Computed values

Formula; Space group; Case; Functional; Result
Li2HgSiS3Se; Cm; -; DFT (r2SCAN); "lattice parameter a 7.907 angstrom; b-axis lattice constant 7.826 angstrom; length of lattice vector c 6.767 angstrom; crystallographic density D_x 4.050 g/cm^3; avg. NN distance r_NN 2.276 angstrom; conventional unit cell angle β 125.1 degrees"
ordered Mg0.5Zn0.5Hf0.5Zr0.5; P4mm; -; DFT (r2SCAN); "basal-plane resistivity due to electron-phonon scattering at 300 K 38.97 μΩ·cm; e-ph resistivity at 300 K (I ∥ c) 37.22 μΩ·cm; λ_e-ph 0.501; electron mean free path (EMFP) at 300 K 4.446 nm"
LaPtSn2Si; I4mm; -; DFT (r2SCAN); N(E) within ~0.2 eV of E_F 0.263 states/eV per atom
CuAu-ordered Ga0.5Al0.5N; -; at 8 GPa; DFT (r2SCAN); hole effective mass (harmonic mean over directions) 0.567 mₑ